Calculated properties

Formula & Symmetry & Case & Functional & Remark & Result & experiment \\
\hline
LiAgSO$_{4}$ & I$\bar{4}$, no. 82 & Mn substitutional on Ag, 1 in 5 & LDA+U & doubtful: the moment doesn't fit the electron count, so bands are partly filled on this k-mesh & calculated maximum bandgap in the neighbourhood of the Fermi energy 2.736 eV; calculated electronic gap between occupied and empty levels 0.000 eV & - \\
alpha-PbO2-type CaCl$_{2}$ & - & Bi substitutional on Ca, 1 in 8 & DFT-HSE06 & - & calculated maximum bandgap in the neighbourhood of the Fermi energy 2.953 eV; calculated electronic gap between occupied and empty levels 1.754 eV; net μ$_{spin}$ per cell 1 μB; maximum site-projected spin moment 0.438 μB & undoped CaCl2 (Pnnm): band gap 10.5 eV (single crystal, XPS and quantum yield) \\